Calculated properties

- CCHCHCCCHCHC_ads on iridium (100): optB88-vdW//rev-vdW-DF2 (remark: the same calculation in rev-vdW-DF2 missed its lab check) formation energy relative to CH4(g) and H2(g) 7.37 eV